triclinic Cl3NbTe [P-1, #2] by r2SCAN+rVV10 → theoretical band gap 1.18 eV
orthorhombic C3NiTh2 [Immm, #71] by r2SCAN → theoretical band gap 0.00 eV
maricite MnNaO4P by r2SCAN → largest atomic moment 4.18 μB, magnetisation 0.00 T, lead of parallel spins over the best other order -19 meV per magnetic atom
cubic FeMg6O8 [Fm-3m, #225] by r2SCAN+U → theoretical least direct gap 2.16 eV
cubic CeRh6Sb [Fm-3m, #225] by r2SCAN → density 11.66 g/cm³, energy above competing phases -1 meV/atom, cohesive energy 5.36 eV/atom, states at Fermi level 0.59 per eV per atom
monoclinic H3La3O8V [P21/m, #11] by r2SCAN+U+rVV10 (remark: the magnetic order is undecided) → largest atomic moment 0.72 μB, magnetisation 0.06 T, lead of parallel spins over the best other order 0.0 meV per magnetic atom
rhombohedral Ca4MnO5 [R-3m, #166] by HSE06 → net magnetic moment 0.00 μB/atom
orthorhombic B2Ce3N4 [Immm, #71] by PBE → largest atomic moment 0.34 μB, magnetisation 0.00 T, size of the spin polarisation at Fermi level 0.0 %, lead of parallel spins over the best other order -2 meV per magnetic atom
orthorhombic GeLaNa [Pnma, #62] by HSE06 → density 4.75 g/cm³, energy above competing phases 97 meV/atom
Ba3Si4B4O17 [P-1] by r2SCAN → density 4.04 g/cm³, cohesive energy 6.51 eV/atom
monoclinic S4ScTlZr [C2/c, #15] by r2SCAN+rVV10 → net magnetic moment 0.00 μB/atom
orthorhombic OTi2Zr [Cmmm, #65] by r2SCAN → density 5.69 g/cm³, energy above competing phases -33 meV/atom, cohesive energy 6.03 eV/atom, states at Fermi level 0.57 per eV per atom
monoclinic BInMg2O5 [P2/m, #10] by r2SCAN → theoretical least direct gap 3.53 eV
Na2RuTaO6 [P21/c], double counting: following, kelvin: 600 by PBEsol+DMFT at 600 K, paramagnetic → paramagnet's gap by DMFT 0.0 eV, paramagnet's largest lasting local moment along one axis by DMFT 2.0 μB, largest instantaneous local moment along one axis by DMFT 2.44 μB
orthorhombic C2HoNi [Amm2, #38] by r2SCAN (remark: 4f moments left out) → net magnetic moment 0.00 μB/atom
tetragonal AlCu2GaS4 [I-4, #82] by HSE06 → volume 18.8 Å³/atom